First-principles data

crystal; space group; case; method; result
cubic NiBiSe; P213; neutral selenium-on-bismuth antisite, simulation box of 24 atoms; PBEsol; electronic density of states near the Fermi level (within about 0.4 eV) 0.534 states/eV per atom
Ba2In2Bi2P; C2/m; -; r²SCAN; electronic density of states near the Fermi level (within about 0.4 eV) 0.292 states/eV per atom
tetragonal La2Ir3RhGe4; P-4m2; neutral lanthanum vacancy, simulation box of 30 atoms; HSE06; electronic density of states near the Fermi level (within about 0.4 eV) 0.423 states/eV per atom
Hf2VC3; P-3m1; Ge substituting for C (next to 3 Hf and 3 V), 1 in 12; PBEsol; electronic density of states near the Fermi level (within about 0.4 eV) 0.350 states/eV per atom
orthorhombic Ta3B4; Immm; ruthenium-on-tantalum substitution (7-fold site), 1 out of 15; vdW-DF-cx; electronic density of states near the Fermi level (within about 0.4 eV) 0.304 states/eV per atom
trigonal CoPdCuSn; P3m1; -; r2SCAN+rVV10; electronic density of states near the Fermi level (within about 0.4 eV) 0.938 states/eV per atom
triclinic RhCo5Ni4; P1; -; LDA; "electronic density of states near the Fermi level (within about 0.4 eV) 1.336 states/eV per atom; near-EF spin polarization -45.82 %; highest spin moment of any atom 1.659 Bohr magnetons"
Zr2O; P312; -; HSE06; electronic density of states near the Fermi level (within about 0.4 eV) 0.312 states/eV per atom
CaF2-type NiSi2; -; silver-on-silicon substitution, 1 out of 16; r²SCAN; electronic density of states near the Fermi level (within about 0.4 eV) 0.211 states/eV per atom
rhombohedral MgYSc2Zn4; R-3m; -; PBEsol; "electronic density of states near the Fermi level (within about 0.4 eV) 0.658 states/eV per atom; shear modulus (VRH average) 34.12 GPa; aggregate Young's modulus Y (VRH) 88.36 GPa; elastic stiffness constant C11 128.2 GPa; elastic stiffness constant C12 37.63 GPa; elastic stiffness constant C13 52.21 GPa"
tetragonal Hf5Pt3; I4/mcm; neutral hafnium vacancy (15-fold site), simulation box of 32 atoms; PBEsol; electronic density of states near the Fermi level (within about 0.4 eV) 0.986 states/eV per atom
tetragonal ScZnGa5; P4/mmm; -; TM; electronic density of states near the Fermi level (within about 0.4 eV) 0.354 states/eV per atom